1. uncoated wurtzite-phase ZnO (10-10), ordered monolayer of the carboxylic acid C12H25NO2 (R-COOH → RCOO* + H*, R = 11-aminoundecyl, H* on a surface anion), surface density 2.98 molecules per nm², 1 in each cell: optB88-vdW on rev-vdW-DF2 geometries (remark: this kind of calculation missed its lab check; such changes were mostly too negative) Φ_coated − Φ_uncoated (step in E_vac at zero band bending) -0.47 eV
2. hydroxylated monoclinic ZrO2(-111), with 2.3 terminal OH, 2.3 bridging OH and 2.3 H2O per nm², etch step *Zr + *OH + HF(g) + HF(g) → *Zr-F + HF(g) + H2O(g) (HF turning OH into H2O, with a second HF as the proton's relay), 1.33 nm² cell: RPBE//r2SCAN+rVV10 (remark: not checked against measurements) E_coads (both molecules before reaction, negative when bound) -0.69 eV, overall reaction energy (isolated reactants to isolated products) -0.57 eV